Compound & Case & Method & IAO-derived charge on the tantalum atom [e] & Mean intrinsic atomic orbital charge per oxalate ligand [e] & Mean q$_{IAO}$ per H₂O ligand [e] & net atomic charge of the most positive H from IAO population analysis [e] \\
\hline
monoanion [Ta(C$_{2}$O$_{4}$)$_{3}$(H$_{2}$O)$_{2}$]⁻ in water solution & dodecahedral, singlet, ligand bound by 6 carboxyl O; ligand, in any protonation state: oxalate & ωB97M-V/SMD//B3LYP-D4 with no outer waters & 2.05 & -1.18 & 0.24 & 0.452 \\